Simulation summary

non-crystalline InGaZnO4, In atom (bonded to 6 O; 3.79 Å from the defect) at an O vacancy (charge 0; the missing O was bonded to 2 In and 2 Zn; nearest metals In at 1.4 Å, Zn at 1.8 Å, In at 2.4 Å, Zn at 2.8 Å and In at 3.8 Å); r2SCAN meta-GGA (remark: such values missed their lab check, which had only other elements; a learned potential made the glass); ¹¹⁵In nuclear quadrupole coupling constant (C_Q) 230 MHz; quadrupolar asymmetry parameter η_Q 0.27